DFT results

With RPA@r²SCAN, we obtain for PtSeS (P3m1) an alloy formation enthalpy from the P-3m1 parent compounds PtS2 and PtSe2 of 10.27 meV/atom.